Calculated properties

When COH_ad → CO_ad + H_ad on TiSi2(021) (C49 phase, Si termination, axes b > c > a) is calculated with optB88-vdW//rev-vdW-DF2 (remark: not checked against measurements), the ΔE of reaction with adsorbates at infinite separation is -0.73 eV.
When atomic H adsorbed on Ir(111) precovered with 13.6 F per nm² (1.03 nm² cell) is calculated with r²SCAN+rVV10//rev-vdW-DF2 (remark: the same calculation in rev-vdW-DF2 missed its lab check on clean surfaces), the formation energy referenced to gas-phase H2 is -0.55 eV and the adsorption energy penalty vs. the clean surface (positive = weaker binding) is 0.07 eV.
We ran LAK on r²SCAN+rVV10 geometries on Nb-doped 2H-MoSe2 (P63/mmc) with 2% of Mo sites substituted (3.2×10²⁰ cm⁻³) (bulk layered crystal, periodic array of neutral dopants, at the undoped r2SCAN+rVV10 lattice, no spin-orbit coupling) (remark: not checked against measurements) and found that its energy of the conduction valley at 0.25 of the way from K to H relative to the band edge (undoped host) is 0.172 eV, its change on doping in the energy of the conduction valley at 0.25 of the way from K to H relative to the band edge is 0.005 eV, its depth of the valence valley at K below the valence band edge (undoped host) is 0.315 eV and its change on doping in the depth of the valence valley at K below the valence band edge is -0.030 eV.
When near-interfacial oxygen vacancy in the Al2O3/Si(001) system (5.4 Å into the amorphous Al2O3 from interface 1, the upper (001) face of Si against Al2O3, at a site bonded to 4 Al) is calculated with HSE06 (remark: one site in one model; a metastable level; this method missed its lab check; includes rebonding), the configuration coordinate displacement ΔQ for the +1/0 transition is 10.5 amu^½ Å.
When H2O adsorbed on a full inhibitor layer of hexamethyldisilazane (bound by SiMe3(NHSiMe3) → Si2C6H18N* + ½ H2; 1.9 per nm²) on bare Ru(0001) (1.57 nm² cell) is calculated with transition-state theory on rev-vdW-DF2//r²SCAN+rVV10 (remark: r2SCAN+rVV10 missed its lab check on layers' densities and losses), the 150 °C rate constant for desorption as the intact molecule, as log10(k/s⁻¹) is 12.3.
We ran HSE06 on r²SCAN geometries on an O atom (bonded to 2 Ga and 1 Zn; 3.25 Å from the defect) at interstitial H (charge -1; as a hydroxyl; nearest metals Ga at 2.4 Å, Ga at 2.5 Å, Zn at 2.6 Å, Zn at 2.7 Å and In at 2.8 Å) in a-InGaZnO (In:Ga:Zn = 1:3:2) (remark: such values missed their lab check; a learned potential made the glass; metals trap two of the electrons, and in HSE06 such forms are almost never as stable as charge +1) and found that its oxygen-17 quadrupolar coupling C_Q is 5.67 MHz.
We ran r2SCAN on a Zn atom (neighbours O at 1.94, 1.97, 2.02 and 2.06 Å; H at 1.81 Å; nearest metal Ga at 2.85 Å; 1.81 Å from the defect) at interstitial H (charge 0; as H on metal; nearest metals Zn at 1.8 Å, Zn at 1.9 Å, Ga at 2.5 Å, Zn at 2.8 Å and Ga at 3.2 Å) in amorphous InGaZnO4 (cooled at 3 K/ps) (remark: a learned potential made the glass; the structure isn't a minimum in HSE06; this form is never the stable one in HSE06) and found that its site-projected s spin magnetisation (PAW sphere) is -0.015 electrons, its atomic p spin population (PAW sphere) is -0.006 electrons and its d-orbital spin population in the atom's PAW sphere is 0.080 electrons.
We ran r2SCAN on GaN (P63mc) at a doping level of 1.2×10²¹ cm⁻³ (2.78% substitution of Ga by Be) (periodic array of neutral dopants, at the undoped r2SCAN lattice, no spin-orbit coupling) (remark: not checked against measurements) and found that its εv − εF is 0.150 eV and its energy difference between the conduction band edge and the Fermi level (Ec − EF) is 2.489 eV.
We ran r²SCAN+rVV10 on CHF3 on unpassivated, bare Cu(111) (coverage 1.14 per nm², intact) and found that its total Bader charge summed over the adsorbate atoms, net of nuclear charge is -0.05 e and its ΔΦ_ads is 0.13 eV.
We ran PBE0-D3(BJ)//ωB97X-D3(BJ) on the gas-phase dissociative ionization e⁻ + C6H6 → Ph⁺ + H + 2 e⁻ (parent molecule: benzene) and found that its thermodynamic threshold (T = 0 K) is 12.90 eV.
We ran r²SCAN+rVV10 on Ta(NtBu)(NEt2)3 adsorbed on fluorinated monoclinic ZrO2(-111), with 18.0 F per nm² (coverage 0.56 per nm², intact) (remark: the surface is metastable, as it has a lower form; a bond of the surface opens) and found that its minimum H-Zr distance between adsorbate H and surface Zr is 2.23 Å, its minimum N-Zr distance between adsorbate N and surface Zr is 2.19 Å, its largest Ta-N bond length change, adsorbed minus free molecule is 0.220 Å, its largest C-N bond length change, adsorbed minus free molecule is 0.056 Å and its largest C-H bond length change, adsorbed minus free molecule is 0.016 Å.
When the initial uptake of tricarbonyl(2,3-dimethylbutadiene)ruthenium with no inhibitor on bare Ru(0001) as against amorphous TiO2 with 4.1 × 10¹⁴ OH/cm² (precursor at 10 Pa) is calculated with transition-state theory on r²SCAN+rVV10 (no better than guessing on published processes) (remark: this method missed its lab check on sticking probabilities; first steps on ideal surfaces, not a film's selectivity; one patch of a glass that a learned potential made; the limits are for a further step that takes 1 s or no time; this approach missed its lab check on selectivity; uptake on Ru(0001) may be too high), the lower limit of log10 of the uptake-rate ratio Ru(0001)/TiO2 at 150 °C is 3.9, the lower limit of log10 of the uptake-rate ratio Ru(0001)/TiO2 at 250 °C is 4.3, the lower limit of log10 of the uptake-rate ratio Ru(0001)/TiO2 at 350 °C is 4.5, the log10(uptake rate on Ru(0001) / uptake rate on TiO2) at 150 °C, upper limit is 12.0, the log10(uptake rate on Ru(0001) / uptake rate on TiO2) at 250 °C, upper limit is 13.3 and the log10(uptake rate on Ru(0001) / uptake rate on TiO2) at 350 °C, upper limit is 11.9.
When IrIn3 [Pnma] (r2SCAN structure, axes c < a < b) is calculated with HSE06 + Boltzmann transport with a constant mean free path (remark: the same calculation in r2SCAN missed its lab check), the normal Hall coefficient at 295 K (low field along a, negative for n-type conduction) is -0.082 ×10⁻¹⁰ m³/C, the normal Hall coefficient at 295 K (low field along b, negative for n-type conduction) is 2.46 ×10⁻¹⁰ m³/C, the RH (ordinary, B → 0, B ∥ c, T = 295 K, negative if electron-like) is 3.94 ×10⁻¹⁰ m³/C and the ordinary ⟨RH⟩ (295 K, B → 0, orientation average) is 2.10 ×10⁻¹⁰ m³/C.
We ran r2SCAN on the Σ7 (321)[-111] symmetric tilt grain boundary in bcc Mo (pulled along its normal at 0 K with the lateral lattice held, 30-site bicrystal 2.7 Å across at its narrowest with boundaries 13 Å apart, 450 eV cutoff, strain counted from the clean bicrystal's length) (remark: not fully relaxed) and found that its largest void radius r_void to the nearest atomic center at ε = 12% is 2.9 Å and its largest lateral slip between neighbouring atoms (at 12% strain) is 1.3 Å.
We ran RPBE//rev-vdW-DF2 on SiHBr2(ads) → SiBr2(ads) + H(ads) on Si-terminated TaSi2(10-12) (remark: not checked against measurements) and found that its ΔE of reaction with adsorbates at infinite separation is -0.08 eV.
We ran ωB97M-V//r²SCAN+rVV10 on the etch step HBr(g) → Br (on 1 Ti) + H (on 1 O) (HBr splitting its H-Br bond, starting over Ti and O) on fluorinated anatase TiO2(001), with 4.7 terminal F per nm² (1.28 nm² cell) (remark: not checked against measurements) and found that its adsorption energy of the reactant in the initial state, negative when bound is -0.32 eV and its reaction energy relative to the separated reactants is -0.74 eV.
When a Ga atom (neighbours O at 1.84, 1.85, 1.87 and 1.87 Å; nearest metal Zn at 2.80 Å; 5.1 Å from the defect) at an O vacancy (charge +1; the missing O was bonded to 3 Ga; nearest metals Ga at 2.0 Å, Ga at 2.4 Å, Ga at 2.5 Å, Ga at 3.1 Å and Zn at 3.5 Å) in amorphous ternary oxide containing gallium and zinc in a mole ratio of 5 to 1 is calculated with HSE06 on r²SCAN geometries (remark: not checked against measurements; a learned potential made the glass; this method's Ga and In couplings were 30 to 70% too small in two measured radicals; the isotropic part lacks core polarization; this form is never the stable one in HSE06), the isotropic hyperfine coupling a_iso of gallium-69 is 96.0 MHz, the gallium-69 principal hyperfine value of least magnitude is 93.0 MHz, the ⁶⁹Ga hyperfine principal value (intermediate in magnitude) is 93.0 MHz and the principal ⁶⁹Ga hyperfine coupling constant of largest magnitude is 103 MHz.
We ran transition-state theory on CCSD(T)//PBE0-D3(BJ) on the gas-phase reaction In(iPr)3 → InH(iPr)2 + propene (remark: not checked against measurements) and found that its log10 of the high-pressure-limit rate constant in s⁻¹ at 200 °C is -3.6, its log10 of the high-pressure-limit rate constant in s⁻¹ at 300 °C is -0.8 and its log10 of the high-pressure-limit rate constant in s⁻¹ at 400 °C is 1.2.
When the reaction Si-H + H2O → Si-OH + H2 of one molecule with one Si-H bond in a-SiC:H (42 at.% H, Si40C44H60) (at one 1.49 Å bond picked for a low product, with the attacked Si bonded to 1 H and 3 C, and the leaving H to 1 Si) is calculated with PBE0-D3(BJ) on r²SCAN+rVV10 geometries (remark: barely checked against measurements; the glass is a bond-switching model; probably about 0.2 eV too low, to judge by coupled cluster on molecules), the E(TS) − E(free molecule) − E(empty glass) is 1.58 eV and the activation energy relative to the molecule's lowest-energy state next to the bond is 1.94 eV.
We ran r2SCAN on Ca_i in a-SiBCN:H (8% H) (Fermi level at mid-gap) (remark: not checked against measurements; the glass is a bond-switching model; no lower charge was tried; the guest binds to a flaw of the glass in some cells) and found that its thermodynamically stable charge state is 0.00 e.
We ran r2SCAN on an O atom (bonded to 1 In and 3 Zn; 3.82 Å from the defect) at an O vacancy holding two H (charge +2; as one H on metal and a hydroxyl; the missing O was bonded to 3 In and 1 Zn; nearest metals Zn at 2.1 Å, In at 2.1 Å, In at 2.2 Å, In at 2.7 Å and Zn at 2.8 Å) in amorphous In-Zn oxide (In:Zn = 1:3) (remark: such values missed their lab check; a learned potential made the glass) and found that its oxygen-17 quadrupolar coupling C_Q is 2.13 MHz and its asymmetry parameter η of the electric field gradient tensor is 0.60.
When gaseous SiH(nPr) (name: hydrido(propyl)silicon) is calculated with ωB97M-V//ωB97X-D3(BJ) (remark: not checked against measurements), the first adiabatic ionization energy is 7.87 eV.
We ran CCSD(T)//ωB97X-D3(BJ) on the gas-phase dissociative electron attachment e⁻ + TaCl(OEt) → Ta(OEt) + Cl⁻ (remark: not checked against measurements; a ground state's spin is unsure; spin-contaminated) and found that its thermodynamic threshold (T = 0 K) is 1.79 eV.
When the gas-phase reaction GeFCl3 → GeCl3 + F is calculated with PBE0-D3(BJ), the d_reactant(Ge-F), leaving ligand is 1.706 Å, the sum of Wiberg-Mayer bond orders to the leaving ligand is 0.66, the relaxed bond stiffness (inverse compliance) of the bond being cleaved is 479 N/m, the Bader charge of the leaving ligand in the reactant is -0.69 e and the electronic dissociation energy with fragments kept at their geometries in the reactant is 491 kJ mol⁻¹.